First-principles data

[RPBE//rev-vdW-DF2] the reaction CH3OH* → CH2OH* + H* on Mo(321) precovered with 10.8 F per nm², 1.11 nm² cell: reverse activation energy relative to the separately adsorbed products = 0.60 eV, apparent activation energy relative to the gas-phase reactant = 1.52 eV, change in apparent activation energy relative to the clean surface, both measured from the gas phase = 1.14 eV
[RPBE//rev-vdW-DF2] HCOOH(a) → CHOH(a) + O(a) on Ru(0001) precovered with 1.3 2,3-dimethylbutadiene/nm², 1.59 nm² cell, dmbd: 2,3-dimethylbutadiene (remark: an adsorbed state may be short-lived): reverse activation energy relative to the separately adsorbed products = 1.10 eV
[RPBE//rev-vdW-DF2] SiHCl₃(ad) → SiHCl₂(ad) + Cl(ad) on Co/Si-terminated CoSi(100) precovered with PF₃ at 4.3 × 10¹⁴ cm⁻², surface cell area 1.17 nm² (remark: the saddle has no imaginary mode on a rigid slab; an earlier saddle may be higher): reverse activation energy relative to the separately adsorbed products = 2.11 eV, apparent activation energy relative to the gas-phase reactant = 2.95 eV
[optB88-vdW//rev-vdW-DF2] SiH₃Cl* → SiH₂Cl* + H* on Mo₃Si(110), Si-terminated, 3.7 N(CH₃)₂ nm⁻² precoverage, surface cell area 1.35 nm² (remark: the same calculation in rev-vdW-DF2 missed its lab check on clean surfaces' barriers; the layer rearranges into a higher form than its reference, and a lower one may exist; the search may have missed a lower arrangement of the layer): reverse activation energy relative to the separately adsorbed products = 0.12 eV, apparent activation energy relative to the gas-phase reactant = -0.89 eV, change in apparent activation energy relative to the clean surface, both measured from the gas phase = 0.38 eV